Calculations on an O atom (of a hydroxyl; neighbours Zn at 1.97 Å (which has 4 O), Zn at 2.17 Å (4 O), In at 2.20 Å (5 O); H at 0.970 Å; 0.97 Å from the defect) at interstitial H (charge +1; as a hydroxyl; nearest metals Zn at 2.4 Å, In at 2.6 Å, Zn at 2.6 Å, Zn at 2.8 Å and In at 2.9 Å) in amorphous InGaZnO₄ with a low mass density of 5.24 g cm⁻³ with HSE06 on r2SCAN geometries (remark: such values missed their lab check; a learned potential made the glass) yield a ¹⁷O quadrupole coupling constant (C_Q) of -6.37 MHz and an electric-field-gradient (EFG) asymmetry η of 0.48.